## Cd2SiO4 (I4/mmm)
DFT (PBEsol) results
formation enthalpy: -1.66 eV/atom

## cubic Au₂InY (Fm3̄m), at the lattice parameters of ZrAu₂In
SCAN results
calculated band gap: 0.00 eV

## hexagonal SZr₂ (P6₃/mmc)
HSE06 hybrid DFT results
volume: 20.1 Å^3/atom

## tetragonal Cr₅S₄ (I4/m)
DFT (PBEsol) results
remark: not the ground state
volume: 12.7 Å^3/atom

## rhombohedral B₆C (R3̄m)
PET-OMat-S (machine-learned potential) results
wavenumber of the lowest-lying optical phonon at the Brillouin zone centre (negative if imaginary): 425.4 cm-1

## Si2CGe (P-4m2), at 5 GPa
GFN1-xTB (tight binding) results
density of states within about 0.2 eV of the Fermi energy: 0.165 states/eV per atom
Fermi velocity averaged over the Fermi surface: 3.108 10⁵ m/s

## MgGa2SiN4 (I-42m), +3% biaxial strain in the (001) plane, other dimensions held
DFT (PBEsol) results
E_strain: 23.64 meV atom⁻¹
average in-plane stress (tensile positive): 10.98 GPa

## orthorhombic AsIn₄N₃ (Pmm2)
r²SCAN+SOC results
remark: doubtful: it includes the strain energy of another functional's geometry
formation enthalpy: -0.03 eV/atom

## rhombohedral N₂Zr₃ (R3̄m), external pressure of 3 GPa
vdW-DF-cx results
remark: doubtful: the average over energy may be far from the value at the Fermi level itself, and can even change the other way
density of states within about 0.2 eV of the Fermi energy: 0.512 states/eV per atom

## monoclinic BiO₄Rb₂Sb (C2), +1.5% uniaxial deformation along [100]
r2SCAN meta-GGA results
total (electronic + ionic) dielectric constant: 10.7

## tetragonal ordered W₀.₃₇₅Mo₀.₆₂₅ (P4̄m2)
PET-OMAD-S (machine-learned potential) results
shear modulus (VRH average): 102.5 GPa
aggregate Young's modulus Y (VRH): 273.4 GPa
elastic constant C11: 405.7 GPa
elastic constant C12: 220.1 GPa
elastic constant C13: 193.9 GPa
elastic constant C33: 434.2 GPa

## rhombohedral Br₆GaLuRb₂ (R3̄)
DFT (PBEsol) results
volume: 34.9 Å^3/atom

## monoclinic ordered In₀.₅Al₀.₂₅Ga₀.₂₅P₀.₂₅As₀.₇₅ (Cm)
r2SCAN meta-GGA results
volume: 24.8 Å^3/atom

## rhombohedral Al₂Ga₄InSb₇ (R3m)
r2SCAN meta-GGA results
electron effective mass: 0.03 m_e

## Zr3ZnN (Pm-3m)
HISS+SOC results
calculated band gap: 0.00 eV

## Na2AuCoO4 (Cm), +0.75% biaxial strain in the (100) plane
CHGNet 0.3.0+D3(BJ) (machine-learned potential) results
remark: doubtful: it relaxed to a cell whose proportions differ from the given one's by over 8%
maximum phonon frequency at Γ (simulation cell): 541.8 cm-1
E_strain: 0.381 meV atom⁻¹
average in-plane stress (tensile positive): 0.584 GPa